| Formula | System | Method | Restoring force on the Zn(SH) group at t = 275.52 fs [eV/Å] |
|---|---|---|---|
| zinc-blende ZnS(110), with one H2S for each top Zn, a third of them split into SH and H | recoil ejection of Zn(SH) from the surface, one run with Zn(SH) recoiling as a unit at an initial 10.83 eV along the outward normal, bound to the surface by 3 Zn–S bonds, its Zn starting 2.71 Å below the uppermost atom, 1.22 nm² supercell at 0 K | r²SCAN molecular dynamics | 0.42 |